Computed values

VASP (PBEsol with hybrid band edges) run on Ga-doped Ge (10^20.22 cm⁻³) grown at 800 °C (remark: in holes, at the solubility limit) finished: doping limit in cm⁻³ (log10) = 20.58
HSE06 defect energies with mass action run on WSe₂:Ta ([Ta] = 10^20.6 cm⁻³, growth temperature 950 °C, anion share 0.6) (remark: in holes, at the solubility limit) finished: doping limit in cm⁻³ (log10) = 20.88
VASP (PBEsol with hybrid band edges) run on GaAs, doped with 10^17.6 cm⁻³ Mg, grown at 600 °C with anion share 0.5 (remark: in holes, at the solubility limit) finished: doping limit in cm⁻³ (log10) = 17.85
VASP (PBEsol with hybrid band edges) run on BP:Be ([Be] = 10^19.3 cm⁻³, growth temperature 1100 °C, anion share 0.7) (remark: in holes, at the solubility limit) finished: doping limit in cm⁻³ (log10) = 18.38